{"compound": "amorphous InGaZnO₄ cooled from the melt at 3 K/ps", "system": "Zn atom (bonded to 4 O and 1 H; to 4 O without the defect; 1.85 Å from the defect) at an O vacancy holding two H (charge 0; as two H on metals; the missing O was bonded to 3 Ga; nearest metals Ga at 1.6 Å, Ga at 2.1 Å, Ga at 2.8 Å, Ga at 2.9 Å and Zn at 3.3 Å)", "method": "r²SCAN", "remark": "not checked against measurements; a learned potential made the glass; includes a lasting rearrangement of the glass; with the core hole its sign may differ", "initial-state Zn 1s binding-energy shift (relative to its element's mean in the defect-free film) [eV]": -0.44, "initial-state Zn 1s binding-energy shift (relative to the same atom without the defect) [eV]": 0.14}